With r²SCAN, we obtain for the phosphorus interstitial (P_i) in ordered Hf0.5Zr0.5O2 (No. 14) a volume that one added P atom takes up of 6.4 Å³ and a change of the cell's net moment with one P atom added of 1 μB. Calculations on Zr3CTe (No. 63) with r2SCAN+rVV10 yield a net magnetic moment of 0.0 μB per atom. Calculations on Cu13Si2 (No. 63) with r²SCAN yield a density of 8.47 g/cm³, an energy above competing phases of 16 meV/atom, a cohesive energy of 4.04 eV/atom and a states at Fermi level of 0.29 per eV per atom. Calculations on interstitial Ag in MgB9N (R-3m) with r²SCAN yield a binding energy of one added Ag atom of -6.14 eV, a volume that one added Ag atom takes up of 15.1 Å³ and a change of the cell's net moment with one Ag atom added of 0.00 μB. Calculations on Ag2ZnSiS4 (Pc) with DD-RSH-CAM with spin-orbit coupling yield a calculated band gap of 3.6 eV. In the lab, it shows a band gap of 3.28 eV (monoclinic, direct). Calculations on ScHf (No. 51) with r²SCAN yield a formation energy of 0.0 eV per atom. Calculations on ZnAlSbTe (No. 31) with r2SCAN+rVV10 yield a net magnetic moment of 0.0 μB per atom. Calculations on the (11-1) surface plane of ordered Mg0.25Zn0.75O (No. 8) with HSE06, as a correction to r2SCAN+rVV10 (remark: from the mean of two faces 0.8 eV apart) yield an ionisation energy by HSE06 of 6.78 eV and an electron affinity by HSE06 of 3.68 eV. Calculations on Gd3HgC (No. 221) with r²SCAN yield a volume of 24 Å³ per atom. With an optimally tuned hybrid (PBE-based, with a spin-orbit correction), we obtain for CuNbO3 (No. 5) a calculated excess of the least direct gap over the band gap, by the optimally tuned hybrid of 0.04 eV. Calculations on a copper-for-zinc substitution (Cu_Zn) in Zn2WO4 (No. 15) with the study of a defect (r2SCAN, against HSE06's band edges) yield a defect's formation energy in mid-gap, under the growth that favours it of 0.97 eV and a defect's formation energy in mid-gap on its cheapest site, under the growth that favours it of 0.97 eV. With PBE0, we obtain for Ba17Ca9CrO27 (No. 8) (remark: the magnetic order is undecided) a net magnetic moment of 0.1 μB per atom. With r²SCAN, we obtain for Dy6WO12 (No. 148) (remark: 4f levels left out) a calculated band gap of 3.4 eV. Calculations on ErAlGeO5 (Pbam) with r²SCAN yield an elongation of the equilibrium shape of 1.09, a flatness of the equilibrium shape of 1.09, a share of the equilibrium shape on its main form of face of 31 %, a mean surface energy of the equilibrium shape of 1.54 J/m², a formation energy of a 5 nm particle of -2.914 eV per atom and a sphericity of the equilibrium shape of 0.947. Calculations on CrNb8Mo7O32 (No. 69) with r2SCAN+U yield a net magnetic moment of 0.0 μB per atom. With r2SCAN+rVV10, we obtain for the (01-13) surface plane of Hf2N2S (No. 164) a surface energy of 1.6 J/m².